First-principles data

| compound | symmetry | theory | band gap pressure coefficient [meV/GPa] | theoretical band-gap deformation potential dE_g/d ln V [eV] | theoretical logarithmic volume derivative of the minimum direct bandgap [eV] | bulk modulus of elasticity [GPa] |
|---|---|---|---|---|---|---|
| MgInF5 | C2/c | r²SCAN | 65.9 | -6.19 | -6.19 | 93.8 |
| K2TiF6 (dipotassium hexafluorotitanate) | P-3m1 | r²SCAN | 4.7 | -0.16 | -0.06 | 33.7 |
| ScNbNi2Sn2 | R3m | r²SCAN | 0.9 | -0.11 | -0.90 | 129 |
| Ca9Sn3O2 | P-3m1 | r²SCAN | -7.4 | 0.36 | 1.51 | 48.7 |